| crystal | system | functional | remark | result |
|---|---|---|---|---|
| β-Si3N4 (0001) with surface densities of 6.0 nm⁻² for NH2 and 6.0 nm⁻² for NH | surface N atom (bonded to 2 H and 2 Si; donating 2 H bonds to N; 1.4 Å below the adsorbate-free surface's top heavy atom) beside the adsorbed product of the step N-MoCl4* + N2H4 → N-MoCl3(NHNH2)* + HCl (earlier: MoCl5 binds at N-H and loses Cl as HCl), areal coverage of 0.67 per square nanometer | r2SCAN+rVV10 | the product may have lower forms | d_N-H 1.05 angstrom; smallest bonded N–Si distance 1.80 angstrom; max. N-Si bond distance 1.82 angstrom; minimum d(H···A) for hydrogen bonds donated to N 1.75 angstrom |
| α-cristobalite SiO2(101) surface with 4.9 single silanol groups per nm² | N atom (in Cl2H2NZr; bonded to 2 H and Zr; accepting an H bond from O) of the adsorbed product of the step O-ZrCl3* + NH3 → O-ZrCl2(NH2)* + HCl (earlier: ZrCl4 binds at O-H and loses Cl as HCl), areal coverage of 0.61 per square nanometer | r2SCAN+rVV10 | the product may have lower forms | d_N-H 1.01 angstrom; d_N-Zr 2.07 angstrom; accepted H-bond length (H···acceptor, O donor) 1.81 angstrom; height relative to the topmost heavy atom of the surface before adsorption 1.5 angstrom |